| Formula | Symmetry | System | Method | Result |
|---|---|---|---|---|
| Zr2CoNiSi2 | C2/m | - | r²SCAN | crystallographic density Dx 6.706 g cm⁻³; average nearest-neighbor distance 2.463 angstrom; unit-cell parameter a 9.628 angstrom; unit-cell parameter b 3.601 angstrom; c-axis lattice parameter 5.089 angstrom; conventional-cell β 90.23 ° |
| Rb2CuNiCl6 | P-3m1 | - | r²SCAN | crystallographic density Dx 3.392 g cm⁻³; average nearest-neighbor distance 2.622 angstrom; unit-cell parameter a 6.960 angstrom; c-axis lattice parameter 5.903 angstrom; mean distance between the nickel site and the 6 closest atoms 2.404 angstrom |
| Cs2KVBr6 | Fm-3m | ferromagnetic (001) planes stacked antiferromagnetically | r²SCAN | crystallographic density Dx 3.832 g cm⁻³; average nearest-neighbor distance 2.895 angstrom |
| Ag3ClI2 | Imm2 | - | HSE | crystallographic density Dx 5.121 g cm⁻³; average nearest-neighbor distance 2.716 angstrom; unit-cell parameter a 4.568 angstrom; unit-cell parameter b 13.69 angstrom; c-axis lattice parameter 6.356 angstrom; average distance from the Ag site to its first coordination shell 2.661 angstrom |
| Rh7Ag | Fm-3m | -1.2% biaxial strain parallel to (001) | r²SCAN | crystallographic density Dx 12.32 g cm⁻³; average nearest-neighbor distance 2.679 angstrom; shortest Rh–X distance (X in the first shell) 2.679 angstrom; maximum first-shell bond length around rhodium 2.714 angstrom; strain perpendicular to the (001) plane 1.322 % |
| KAuS2 | Cmcm | - | HSE | crystallographic density Dx 3.875 g cm⁻³; average nearest-neighbor distance 2.582 angstrom; unit-cell parameter a 5.408 angstrom; unit-cell parameter b 13.67 angstrom; c-axis lattice parameter 6.958 angstrom; mean distance between the potassium site and the 8 closest atoms 3.410 angstrom |
| Cu3BiTe4 | I-42m | - | r²SCAN | crystallographic density Dx 6.595 g cm⁻³; average nearest-neighbor distance 2.609 angstrom; unit-cell parameter a 6.128 angstrom; c-axis lattice parameter 12.21 angstrom; mean distance between the tellurium site and the 3 closest atoms 2.564 angstrom |
| Na2PbBr4 | C2/m | - | HSE | crystallographic density Dx 4.029 g cm⁻³; average nearest-neighbor distance 2.968 angstrom; unit-cell parameter a 14.60 angstrom; unit-cell parameter b 4.215 angstrom; c-axis lattice parameter 9.448 angstrom; conventional-cell β 125.7 ° |